Calculated properties

1. copper mercury oxide Cu2HgO4 (I41/a, no. 88), temperature: 300: Boltzmann equation in PET-MAD, on a structure that the potential relaxed and DFT didn't ratio of coherences' conductivity κ_C to total lattice thermal conductivity at room temperature (Boltzmann equation, machine-learned force field) 8.01 %, 4-phonon scattering normalised by total scattering for heat-transporting modes at room temperature (phonon Boltzmann equation, MLFF) 8.2 %, MLIP-BTE mean free path Λ_50 at 50% thermal conductivity accumulation at room temperature 26.0 nm, lattice thermal conductivity κ_a at room temperature (Boltzmann transport, ML potential) 4.59 W/(m K), lattice thermal conductivity along the b axis at room temperature from the Boltzmann transport equation with a machine-learning potential 4.59 W/(m K), κ_L along c at room temperature (MLIP-BTE) 5.11 W/(m K)
2. mercury zinc tin telluride HgZnSnTe4 (P-421m, no. 113), temperature: 300: Boltzmann equation in r2SCAN+rVV10 directionally averaged lattice thermal conductivity κ_L at room temperature from the r2SCAN phonon BTE 1.09 W/(m K), κ_lat along the lowest-conductivity axis (T = 300 K, BTE, r²SCAN) 0.96 W/(m K), lattice thermal conductivity anisotropy ratio κ_max/κ_min at room temperature (BTE, r2SCAN) 1.20, average phonon linewidth-to-frequency ratio at room temperature from the Boltzmann transport equation with r2SCAN 2.30 %, coherence fraction κ_C/(κ_P + κ_C) at room temperature from r2SCAN BTE calculations 6.81 %
3. lithium barium yttrium telluride Li2BaY4Te6 (P3m1, no. 156): DFT-r2SCAN shear elastic modulus 25 GPa, modulus of elasticity 63 GPa
4. Ta2NbRe2 intermetallic (I4/mmm, no. 139): DFT-PBEsol square-wire resistivity ρ (w = 8 nm, T = 300 K, SOC included) 22.1 μΩ·cm